Simulation summary

We ran r2SCAN+rVV10 on the reaction Zr(acnac)* + Hacnac(g) → Zr(acnac)2* + H* (on O) (acnac = 4-iminopent-2-en-2-olate) at a top Zr atom (originally bonded to 6 O) on bare monoclinic ZrO2(-111) (1.33 nm² cell) (remark: not checked against measurements; a state may be metastable) and found that its reaction energy of the ligand's uptake is -1.44 eV. When the reaction Zn* + Cl* + HI(g) → ZnI* + HCl(g) at a top Zn atom (originally bonded to 4 Cl) on ZnCl2(100) (δ polymorph) (periodic surface cell, 1.82 nm² in area) is calculated with r2SCAN+rVV10 (remark: not checked against measurements), the reaction energy of the ligand's uptake is -0.25 eV. When the reaction Ga(C2H5)* + F* + C2H6(g) → Ga(C2H5)2* + HF(g) at a top Ga atom (originally bonded to 5 F) on amorphous GaF3 model (periodic surface cell, 1.39 nm² in area) is calculated with rev-vdW-DF2//r2SCAN+rVV10 (remark: not checked against measurements; a state may be metastable; one site of one small amorphous model), the reaction energy of the ligand's uptake is 1.66 eV. We ran HSE06-D3(BJ)//r2SCAN+rVV10 on the reaction La* + Cl* + iPrOH(g) → La(OiPr)* + HCl(g) at a top La atom (originally bonded to 8 Cl) on LaCl3(10-10) (1.96 nm² cell) (remark: not checked against measurements) and found that its reaction energy of the ligand's uptake is 0.43 eV. We ran RPBE//r2SCAN+rVV10 on the reaction Pb* + F* + SiBr4(g) → PbBr* + SiFBr3(g) at a top Pb atom (originally bonded to 7 F) on β-PbF2(111) surface (periodic surface cell, 1.35 nm² in area) (remark: not checked against measurements; may include a rearrangement of the surface) and found that its reaction energy of the ligand's uptake is 0.14 eV. When the reaction SnH2* + F* + H2(g) → SnH3* + HF(g) at a top Sn atom (originally bonded to 6 F) on SnF4(001) (1.65 nm² cell) is calculated with r2SCAN+rVV10 (remark: not checked against measurements; a state may be metastable), the reaction energy of the ligand's uptake is 1.25 eV. When the reaction Ca(NMe2)* + F* + HNMe2(g) → Ca(NMe2)2* + HF(g) at a top Ca atom (originally bonded to 7 F) on CaF2(111) (periodic surface cell, 1.52 nm² in area) is calculated with rev-vdW-DF2//r2SCAN+rVV10 (remark: not checked against measurements; a state may be metastable), the reaction energy of the ligand's uptake is 2.17 eV. We ran r2SCAN+rVV10 on the reaction Zr(CF3COO)3* + F* + CF3COOH(g) → Zr(CF3COO)4* + HF(g) at the added Zr atom (originally bonded to 6 F) on β-ZrF4(100) + 1 ZrF4 unit (periodic surface cell, 1.54 nm² in area) (remark: not checked against measurements; a state may be metastable) and found that its reaction energy of the ligand's uptake is 0.16 eV. When the reaction Sc* + F* + SiBr4(g) → ScBr* + SiFBr3(g) at a top Sc atom (originally bonded to 6 F) on ScF3(100) at its sixfold site (1.62 nm² cell) is calculated with RPBE//r2SCAN+rVV10 (remark: not checked against measurements), the reaction energy of the ligand's uptake is -0.17 eV. When the reaction Hf(NH2)3* + F* + NH3(g) → Hf(NH2)4* + HF(g) at a top Hf atom (originally bonded to 6 F) on HfF4(100) (periodic surface cell, 1.52 nm² in area) is calculated with RPBE//r2SCAN+rVV10 (remark: not checked against measurements), the reaction energy of the ligand's uptake is 1.45 eV. We ran rev-vdW-DF2//r2SCAN+rVV10 on the reaction Cu* + NH3(g) → Cu(NH3)* at a top Cu atom (originally bonded to 3 Cl) on CuCl(110) (1.60 nm² cell) (remark: not checked against measurements; the whole slab distorted, so it may not be the real surface) and found that its reaction energy of the ligand's uptake is -0.89 eV. We ran r2SCAN+rVV10 on the reaction Al(dmae)* + F* + Hdmae(g) → Al(dmae)2* + HF(g) (dmae = 2-dimethylaminoethoxide) at the added Al atom (originally bonded to 5 F) on α-AlF3(01-12) with one added AlF3 unit (1.92 nm² cell) (remark: not checked against measurements) and found that its reaction energy of the ligand's uptake is -0.56 eV. When the reaction Cd* + F* + Ga(NMe2)3(g) → Cd(NMe2)* + GaF(NMe2)2(g) at a top Cd atom (originally bonded to 7 F) on CdF2(111) (1.50 nm² cell) is calculated with HSE06-D3(BJ)//r2SCAN+rVV10 (remark: not checked against measurements; a state may be metastable), the reaction energy of the ligand's uptake is 0.21 eV. We ran rev-vdW-DF2//r2SCAN+rVV10 on the reaction Ga* + Cl* + NH3(g) → Ga(NH2)* + HCl(g) at a top Ga atom (originally bonded to 3 N and 2 Cl) on GaN(0001) with Cl:Ga(top) = 3:4 (periodic surface cell, 1.05 nm² in area) (remark: not checked against measurements; the polar slab has an unscreened field) and found that its reaction energy of the ligand's uptake is 0.13 eV. We ran RPBE//r2SCAN+rVV10 on the reaction Fe(hfac)* + Hhfac(g) → Fe(hfac)2* + H* (on O) at a top Fe atom (originally bonded to 5 O) on bare (01-12) surface of α-Fe2O3 (periodic surface cell, 1.35 nm² in area) (remark: not checked against measurements; a state may be metastable; crowded by its periodic images) and found that its reaction energy of the ligand's uptake is 0.73 eV. When the reaction Co* + NH3(g) → Co(NH3)* at the added Co atom (originally bonded to 4 Cl) on CoCl2(10-14) with a single CoCl2 unit added (periodic surface cell, 1.49 nm² in area) is calculated with HSE06-D3(BJ)//r2SCAN+rVV10 (remark: not checked against measurements), the reaction energy of the ligand's uptake is -1.63 eV. We ran r2SCAN+rVV10 on the reaction In* + F* + Hdmae(g) → In(dmae)* + HF(g) (dmae = 2-dimethylaminoethoxide) at a top In atom (originally bonded to 6 F) on InF3(01-12) (periodic surface cell, 1.17 nm² in area) (remark: not checked against measurements) and found that its reaction energy of the ligand's uptake is -0.78 eV. We ran HSE06-D3(BJ)//r2SCAN+rVV10 on the reaction Al* + F* + Si(CH3)3(OCH3)(g) → Al(OCH3)* + SiF(CH3)3(g) at a top Al atom (originally bonded to 3 F and 3 O) on fluorine-passivated α-Al2O3(0001) with 10.2 fluorine atoms per nm² (rebuilt surface, 1.37 nm² simulation cell) (remark: not checked against measurements; the surface has many rebuilt forms, and lower ones may exist) and found that its reaction energy of the ligand's uptake is -1.09 eV. When the reaction Ti(Me2amd)* + H(Me2amd)(g) → Ti(Me2amd)2* + H* (on O) (Me2amd = N,N'-dimethylacetamidinate) at a top Ti atom (originally bonded to 5 O) on (110) face of rutile TiO2 without adsorbates (periodic surface cell, 1.15 nm² in area) is calculated with r2SCAN+rVV10 (remark: not checked against measurements; a state may be metastable; crowded by its periodic images; sensitive to the slab's thickness), the reaction energy of the ligand's uptake is -0.33 eV. When the reaction Sn* + DME(g) → Sn(DME)* (DME = 1,2-dimethoxyethane) at a top Sn atom (originally bonded to 5 O and 1 F) on fluorinated rutile SnO2(110), with 9.3 F per nm² (1.29 nm² cell) is calculated with HSE06-D3(BJ)//r2SCAN+rVV10 (remark: not checked against measurements; a state may be metastable; sensitive to the slab's thickness), the reaction energy of the ligand's uptake is 1.10 eV. We ran RPBE//r2SCAN+rVV10 on the reaction In(tfac)* + F* + Htfac(g) → In(tfac)2* + HF(g) (tfac = trifluoroacetylacetonate) at a top In atom (originally bonded to 3 O and 3 F) on fluorine-terminated bixbyite-type In2O3(111) with a F surface density of 3.4 nm⁻² (periodic surface cell, 1.78 nm² in area) (remark: not checked against measurements; a state may be metastable) and found that its reaction energy of the ligand's uptake is 1.65 eV. We ran HSE06-D3(BJ)//r2SCAN+rVV10 on the reaction Hf* + F* + HNMe2(g) → Hf(NMe2)* + HF(g) at a top Hf atom (originally bonded to 6 F) on amorphous HfOF2 model (periodic surface cell, 1.39 nm² in area) (remark: not checked against measurements; one site of one small amorphous model) and found that its reaction energy of the ligand's uptake is 0.74 eV. We ran r2SCAN+rVV10 on the reaction Si* + F* + Zn(C2H5)2(g) → Si(C2H5)* + ZnF(C2H5)(g) at a top Si atom (originally bonded to 3 N and 1 F) on F/NH-terminated β-Si3N4(0001) (6.0 F/nm², 6.0 NH/nm²) (periodic surface cell, 1.50 nm² in area) (remark: not checked against measurements) and found that its reaction energy of the ligand's uptake is 0.45 eV. We ran HSE06-D3(BJ)//r2SCAN+rVV10 on the reaction Cu* + PMe3(g) → Cu(PMe3)* at a top Cu atom (originally bonded to 3 Br) on CuBr(110) (periodic surface cell, 1.78 nm² in area) (remark: not checked against measurements; the whole slab distorted, so it may not be the real surface) and found that its reaction energy of the ligand's uptake is -1.58 eV. When the reaction GaCl3(CH3CN)* + CH3CN(g) → GaCl3(CH3CN)2* at a top Ga atom (originally bonded to 3 O) on bare β-Ga2O3(010) (1.37 nm² cell) is calculated with RPBE//r2SCAN+rVV10 (remark: not checked against measurements; a state may be metastable; the surface is metastable, as it has a lower form), the reaction energy of the ligand's uptake is 0.39 eV. When the reaction YCl3* + TMEDA(g) → YCl3(TMEDA)* (TMEDA = tetramethylethylenediamine) at a top Y atom (originally bonded to 5 O) on clean bixbyite Y2O3(111) (periodic surface cell, 1.94 nm² in area) is calculated with ωB97M-V//r2SCAN+rVV10 (remark: not checked against measurements; a state may be metastable), the reaction energy of the ligand's uptake is -1.04 eV. When the reaction La(acnac)2* + F* + Hacnac(g) → La(acnac)3* + HF(g) (acnac = 4-iminopent-2-en-2-olate) at a top La atom (originally bonded to 9 F) on LaF3(0001) (periodic surface cell, 1.33 nm² in area) is calculated with RPBE//r2SCAN+rVV10 (remark: not checked against measurements; a state may be metastable; crowded by its periodic images), the reaction energy of the ligand's uptake is 2.53 eV. We ran RPBE//r2SCAN+rVV10 on the reaction Li* + F* + NH3(g) → Li(NH2)* + HF(g) at a top Li atom (originally bonded to 5 F) on LiF(100) (1.18 nm² cell) (remark: not checked against measurements) and found that its reaction energy of the ligand's uptake is 2.40 eV. When the reaction Si(Me2amd)2* + H(Me2amd)(g) → Si(Me2amd)3* + H* (on O) (Me2amd = N,N'-dimethylacetamidinate) at a top Si atom (originally bonded to 4 O) on amorphous SiO2 containing 1.4 free OH per nm² (periodic surface cell, 1.45 nm² in area) is calculated with RPBE//r2SCAN+rVV10 (remark: not checked against measurements; a state may be metastable; another Si also takes a fifth neighbour, which the equation doesn't show; one patch of a glass that a learned potential made; the site is in a strained three-membered ring; the surface is metastable, as it has a lower form), the reaction energy of the ligand's uptake is 1.38 eV. We ran r2SCAN+rVV10 on the reaction Cr(CH3)2* + F* + Al(CH3)3(g) → Cr(CH3)3* + AlF(CH3)2(g) at a top Cr atom (originally bonded to 5 F) on CrF3(01-12) at its fivefold site (periodic surface cell, 1.27 nm² in area) (remark: not checked against measurements; a state may be metastable; includes a rearrangement of the surface) and found that its reaction energy of the ligand's uptake is 1.35 eV. When the reaction LaCl3(py)* + pyridine(g) → LaCl3(py)2* (py = pyridine) at a top La atom (originally bonded to 6 O) on La2O3(0001) (hexagonal, bare surface) (periodic surface cell, 1.20 nm² in area) is calculated with rev-vdW-DF2//r2SCAN+rVV10 (remark: not checked against measurements; a state may be metastable), the reaction energy of the ligand's uptake is -0.19 eV. We ran ωB97M-V//r2SCAN+rVV10 on the reaction Hf* + F* + HNMe2(g) → Hf(NMe2)* + HF(g) at a top Hf atom (originally bonded to 6 F) on HfF4(-111) (periodic surface cell, 1.78 nm² in area) (remark: not checked against measurements) and found that its reaction energy of the ligand's uptake is 0.74 eV.